amorphous mixed oxide of indium, gallium and zinc in the atomic proportions 1:2:1, In atom (bonded to 5 O at 2.06 to 2.26 Å), pristine, quenched model 2 by r2SCAN with semicore states (remark: such values missed their lab check, which had only other elements; a learned potential made the glass) → quadrupole coupling constant C_Q of ¹¹⁵In -241 MHz
two-atom system of uncharged Sb and Xe in free space, lowest-energy electronic solution found, interaction potential in units of the bare nucleus–nucleus Coulomb energy by scalar-relativistic r2SCAN (remark: not checked against measurements) → screening function φ(1.4 Å) 0.00255, screening function φ(1.5 Å) 0.00195, screening function φ(1.6 Å) 0.00148, screening function φ(1.8 Å) 0.000843, screening function φ(2 Å) 0.000475, screening function φ(2.2 Å) 0.000273
ceria (CeO2), Ga on the Ce site by HSE06 (remark: r2SCAN misplaces the host's 4f levels; the host's gap may be too narrow; not checked against measurements) → triple donor level (+3/+2) above Ev 0.90 eV, triple donor level (+3/+2) below Ec 2.72 eV, double donor level (+2/+1) above Ev 1.26 eV, double donor level (+2/+1) below Ec 2.37 eV, transition level (+1/-1) above Ev 1.69 eV, transition level (+1/-1) below Ec 1.94 eV
the gas-phase dissociative electron attachment e⁻ + Pb(OH)2 → Pb(OH) + OH⁻ by B2GP-PLYP-D3(BJ)//ωB97X-D3(BJ) (remark: not checked against measurements) → thermodynamic threshold energy at 0 K 1.67 eV
W [Im-3m], free-standing 0.67 nm thick (110) film, 3 atomic layers, with 7 H atoms/nm² adsorbed in an ordered layer on the top face, 300 K, current along [001] by r²SCAN (remark: not checked against measurements) → ballistic conductance per unit width 9.10 G₀/nm, area-normalized ballistic conductance 1.05 ×10¹⁵ S/m², ballistic conductance per unit area normalised by its bulk value 1.20, (σ/τ)/(σ/τ)_bulk at equal constant τ 0.842, G_bal/G_bal,clean along the same crystal direction 0.824
ZrO2 in the polar orthorhombic Pca2_1 phase, (001) film, biaxial strain ε = -3%, uniform switching, tetragonal pathway by LDA (remark: the same calculation in r2SCAN+rVV10 missed its lab check; real films switch at far lower fields) → forward-switching intrinsic Ec, from the steepest gradient of the energy–polarization path 12.1 MV/cm, intrinsic Ec from the steepest slope of the path (backward) 12.1 MV/cm
one N atom replacing one O atom in amorphous Ga-Zn oxide (Ga:Zn atomic ratio 2:1), on a threefold-coordinated O site with Ga (1.84, 1.88 Å) and Zn (1.96 Å) neighbors in the pristine host by HSE06 (relaxed in HSE06) (remark: a learned potential made the glass; not checked against measurements, and a related check on crystals missed; one site in one model) → defect correlation energy U_eff -0.21 eV
free-standing (110) film of 7 cation layers cut from zinc blende (F-43m) ZnO, indexed with a = 4.5 Å, b = 4.5 Å, c = 4.5 Å, no adsorbates by one-shot HSE06 on r2SCAN+rVV10 orbitals and geometries (remark: this method missed its lab check; the k-mesh can miss a band edge) → IP (bulk VBM, average of both sides) 7.28 eV
two-atom system of uncharged C and Si in free space, unrestricted formalism, lowest electronic state obtained by scalar-relativistic Hartree-Fock (remark: unlike r2SCAN's) → N↑ − N↓ at 0.15 Å separation 2, N↑ − N↓ at 1.3 Å separation 2
B4C [No. 8], As interstitial defect by HSE06 (remark: a lower state may be missing; the host's gap may be too narrow; the guest may have taken a host atom's site; this method missed its lab check) → transition level (+1/-1) above Ev 1.80 eV, transition level (+1/-1) below Ec 2.00 eV
O vacancy near the amorphous HfO2/amorphous SiO2 interface, 1.5 Å into the amorphous SiO2 from interface 1, total charge 0, reaction: the O vacancy + H2 → 2 H on its cations by HSE06 + transition-state theory with a kT/h prefactor (remark: one path at one site in one model; the H2 is bound to the site; not checked against measurements) → common logarithm of the zero-point-corrected back-reaction rate in s⁻¹ at 125 °C 3.6, common logarithm of the zero-point-corrected back-reaction rate in s⁻¹ at 400 °C 7.6
the aqueous cleavage of the Si-C bond of SiF3-CH3 (a cluster model of a low-k organosilicate) by HF2⁻, 1 further explicit water, etchant at 1 mol/L, associative path by DLPNO-CCSD(T)/CBS//B3LYP-D4 plus ωB97M-V/SMD solvation (remark: this method missed its lab check; B3LYP-D4 and ωB97M-V disagree, so the saddle may be misplaced; with so few waters the separated reactants lie too high, so the etchant seems too reactive) → Gibbs free energy barrier at 25 °C (largest rise from the reactants or any preceding minimum) 133.3 kJ mol⁻¹, log10 of the Eyring rate constant per bond (s⁻¹) at 25 °C and 1 M etchant -10.6
gaseous IrMe(CO)2⁺, doublet, cation of: dicarbonyl(methyl)iridium by ωB97X-D3(BJ) → minimum Ir–C distance between central atom and ligand 1.981 Å, maximum centre-to-ligand Ir–C distance 2.057 Å, smallest C–Ir–C bond angle 89 °, largest C–Ir–C bond angle 178 °
reaction TaHF3(g) + e⁻ → TaHF2⁻(g) + F(g) by PBE0-D3(BJ)//ωB97X-D3(BJ) (remark: not checked against measurements) → thermodynamic threshold energy at 0 K 5.14 eV
I elimination from cyclo[CH(SiI)CHCHCHCH]* to give cyclo[CH(Si)CHCHCHCH]* + I* on the Si-terminated (011) face of RhSi in the MnP structure (b < a < c) by optB88-vdW//rev-vdW-DF2 (remark: the same calculation in rev-vdW-DF2 missed its lab check; the saddle has no imaginary mode on a rigid slab) → reaction barrier measured from the adsorbed reactant 0.45 eV
formation of CH3COOH and Si(SiH3)(OSiH3)3 from CH3C(O)OOH and Si(SiH3)2(OSiH3)2 in aqueous solution, 1 M undissociated species in pure water, implicit solvent only by r2SCAN-D4/SMD//B3LYP-D4 (remark: checked against only a few measurements) → ΔG_rxn at 25 °C -531.4 kJ mol⁻¹